Crystal, System, Method, Remark, Energy change on dissociation at 0 K [eV]
gas-phase dissociation InMeI2⁻ → InI2⁻ + CH3, -, ωB97M-V//ωB97X-D3(BJ), not checked against measurements, 1.01
the gas-phase dissociation AlF(OH)2⁻ → AlF(OH)⁻ + OH, -, ωB97M-V//ωB97X-D3(BJ), not checked against measurements, 3.96
gas-phase dissociation SiH(NHtBu)⁻ → SiH + NHtBu⁻, -, ωB97M-V//ωB97X-D3(BJ), not checked against measurements; more diffuse functions might bind the anion more; the ion is at best metastable, 3.55
gas-phase unimolecular decomposition of the NClBr2 cation to NBr2 + Cl⁺, -, ωB97M-V//ωB97X-D3(BJ), not checked against measurements, 5.47
gas-phase dissociation NbF5(PH3)⁺ (in loosely held pieces) → NbF4(PH3)⁺ + F, -, ωB97M-V//ωB97X-D3(BJ), not checked against measurements; DFT may falsely share the charge between the ion's pieces, 2.92
the gas-phase dissociation SiMe(NMe2)2⁺ → SiMe(NMe2) + NMe2⁺, -, ωB97M-V//ωB97X-D3(BJ), "not checked against measurements; a ground state's spin is unsure; the ion is taken intact, though it has a lower isomer", 5.92
the gas-phase dissociation GaMe2(SH)⁺ → GaMe(SH) + CH3⁺, -, ωB97M-V//ωB97X-D3(BJ), not checked against measurements, 3.99
gas-phase dissociation OEt⁻ → C2H5 + O⁻, parent molecule: ethoxyl radical, ωB97M-V//ωB97X-D3(BJ), not checked against measurements, 4.11